Compound, Symmetry, Functional, Remark, Total energy with respect to the Pmma structure [meV per atom]
CrMnTe2, P-3m1, LDA, doubtful: it includes the strain energy of another functional's geometry, -10.01
NbAg, R-3m, PBE, doubtful: it includes the strain energy of another functional's geometry, 7.71